First-principles data

Ag2FeSnSe4 (I-4) by r2SCAN → enthalpy of formation -0.32 eV per atom [measured: Ag2FeSnSe4 (phase not stated): formation enthalpy -252.4 kJ/mol (298 K, second of two phase regions, EMF of galvanic cells)]